First-principles data

1. amorphous In-Zn mixed oxide with a molar In-to-Zn ratio of 5:1, In atom (bonded to 4 O; to 5 O without the defect; 2.82 Å from the defect) at an O vacancy (charge 0; the missing O was bonded to 3 In; nearest metals In at 2.3 Å, In at 2.3 Å, In at 2.4 Å, In at 2.8 Å and In at 3.2 Å): LAK on r2SCAN geometries (remark: such values missed their lab check, which had only other elements; a learned potential made the glass) indium-115 quadrupolar coupling C_Q 321 MHz